First-principles data

Within GGA-PBEsol, Ti8C2N3 in C2/m is found to have a density ρ of 4.95 g/cm³, an energy above the lowest-energy combination of other phases of 26 meV atom⁻¹ and a density of states at the Fermi energy of 0.50 per eV per atom.

Within r²SCAN+D4, Zr3N4 in Pnma is found to have a density ρ of 6.34 g/cm³ and an energy above the lowest-energy combination of other phases of -35 meV atom⁻¹. Measurements on Zr3N4 (phase not stated) find a density of 5.9 g/cm³.

Ru4Rh5 in I4/mmm, No. 139 was studied in r²SCAN, where its density ρ equals 12.43 g/cm³, its energy above the lowest-energy combination of other phases equals 24 meV atom⁻¹, its cohesive energy equals 5.80 eV atom⁻¹ and its density of states at the Fermi energy equals 0.90 per eV per atom.

Within r²SCAN, Fe5B3 in I4/mcm, No. 140 is found to have a density ρ of 7.21 g/cm³, an energy above the lowest-energy combination of other phases of 11 meV atom⁻¹, a cohesive energy of 5.47 eV atom⁻¹ and a density of states at the Fermi energy of 0.46 per eV per atom.